Computed values

At the PBEsol level, Sc2Ir3In2 in R3m shows a density of states within about 0.2 eV of the Fermi level of 0.621 states/eV per atom.
According to PBEsol, InAl5As3Sb3 in P3m1 has a volume of 27 Å³ per atom.
At the PET-OMat-S (machine-learned potential) level, PdSi3 in Pmmn, No. 59 shows a shear modulus (Hill average) of 22.03 GPa, a Young's modulus (Hill average) of 62.01 GPa, a Poisson's ratio (Hill average) of 0.407, a longitudinal speed of sound in a polycrystal of 5.183 km/s, a transverse speed of sound in a polycrystal of 2.051 km/s and an elastic Debye temperature of 279.9 K.
At the r2SCAN+D3(BJ) level, TaMo3Se6Te2 in P3m1 shows a lattice constant a of 3.395 Å, a lattice constant c of 26.48 Å, a density of 7.524 g/cm³ and a mean distance to the nearest neighbour of 2.580 Å.
At the r2SCAN level, CaGaPbPt2 in P4/nmm, No. 129 shows a lattice constant a of 4.218 Å, a lattice constant c of 11.87 Å, a density of 11.12 g/cm³, a mean distance to the nearest neighbour of 2.755 Å, a shortest distance from Ga to its first shell of neighbours of 2.539 Å and a longest distance from Ga to its first shell of neighbours of 2.539 Å.
According to PET-OMat-S (machine-learned potential), Ag2GeSe2Te2Zn in C2, No. 5 has a formation energy of -0.2 eV per atom.
At the r2SCAN level, Nb5Sn2V in P-4m2, No. 115 (remark: doubtful: the cells may differ in a second way, such as a distortion that only some of them made, so their differences needn't come from the stated change) shows a mean distance to the nearest neighbour of 2.679 Å, a shortest distance from Sn to its first shell of neighbours of 2.918 Å and a longest distance from Sn to its first shell of neighbours of 2.951 Å.
In the lab, LaCo12B6 (R-3m) shows a saturation moment per atom of 0.285 μB (4 K, at 2 T). At the LDA level, LaCo12B6 in R-3m shows a net magnetic moment of 0.3 μB per atom.